Calculated properties

According to DFT (r2SCAN), ZnMoN2 in P63/mmc has an average Bader volume per Zn atom of 8.3 Å^3, an average Bader volume per Mo atom of 10.6 Å^3 and an average Bader volume per N atom of 10.1 Å^3.